Within r2SCAN+rVV10, the (111) HgS4Y2 surface (Fd-3m) is found to have a surface energy σ of 0.73 J/m².
Within r2SCAN meta-GGA, the (211) CsCl-type PtSc surface is found to have a surface energy σ of 1.40 J/m².
the (001) Hf2Pd surface (I4/mmm) was studied in r2SCAN meta-GGA, where its surface energy σ equals 1.77 J/m².
Within r2SCAN+rVV10, the (001) surface of La2RuIr (I4/mmm) is found to have a surface energy σ of 1.07 J/m².